Calculated properties

| compound | space group | system | theory | result |
|---|---|---|---|---|
| TaP | I4₁md, #109 | - | PBE | atomic volume 15.8 Å^3/atom |
| Ti₂SrBaO₆ | Amm2, #38 | under biaxial strain of +3% in the (001) plane | PBEsol | atomic volume 12.8 Å^3/atom |
| ZnCdTe₂ | R3m, #160 | - | PBE | atomic volume 32.8 Å^3/atom |
| Al₃InO₆ | R3, #146 | - | PBEsol | total (electronic + ionic) dielectric constant 11.7 |